Computed values

a-As2Se3, one NH3 molecule, diffusion bottleneck in a single cell, its center 2.09 Å from the closest atom of the guest-free glass, closest contact d(N–As) = 2.48 Å
functional: r²SCAN on r²SCAN+rVV10 geometries
remark: not checked against measurements; a learned potential made the glass; a lower path may be missing; counted from a lower form of the glass
E_TS − E_min for diffusion (TS: highest point of the easiest path through the glass, min: lowest-energy site): 0.73 eV

amorphous InGaZnO4, one Kr atom, at one cell's bottleneck, in a ring of 3 Ga, 2 In, 1 Zn and 6 O atoms, centred 0.95 Å from the nearest atom of the undisturbed glass, closest contact Kr to Zn 2.45 Å
functional: PBE0-D3(BJ) on r²SCAN+rVV10 geometries
remark: not checked against measurements; a learned potential made the glass; bonds of the glass change; one of the path's saddles is unconfirmed, so the barrier may be too low; a lower path may be missing; the energy may include a settling of the glass
E_TS − E_min for diffusion (TS: highest point of the easiest path through the glass, min: lowest-energy site): 2.54 eV

a-La2Si2O7, one H2O molecule
functional: r²SCAN+rVV10
remark: not checked against measurements; a learned potential made the glass; for the intact gas, which may also react with the glass; in some cells what the saddle joins is unconfirmed, or the barrier is only a lower bound for its path, or a lower path may be missing, or counted from a lower form of the glass, or a lower site may be missing, or the energy may include a settling of the glass
median migration energy E_m of 5 model cells (deepest site to the peak of the lowest-barrier path across the glass): 1.87 eV
E_top − E_site for diffusion, ZPE included (highest point of the easiest path through the glass above the lowest-energy site, 5-cell median): 1.86 eV

amorphous LaAlO3, one Ne atom, at one cell's bottleneck, in a ring of 1 Al, 3 La and 4 O atoms, centred 1.68 Å from the nearest atom of the undisturbed glass, closest contact Ne to O 2.40 Å
functional: r²SCAN on r²SCAN+rVV10 geometries
remark: not checked against measurements; a learned potential made the glass; bonds of the glass change; a structure isn't fully relaxed; a lower site may be missing
E_TS − E_min for diffusion (TS: highest point of the easiest path through the glass, min: lowest-energy site): 1.25 eV